Simulation summary

When an aluminum dopant on a thallium site ($\mathrm{Al_{Tl}}$) in rhombohedral Sr$_2$TlSbO$_6$ (R$\bar{3}$, #148) (1-in-4 replacement) is calculated with DFT-HSE06, the substitutional energy is -5.98 eV.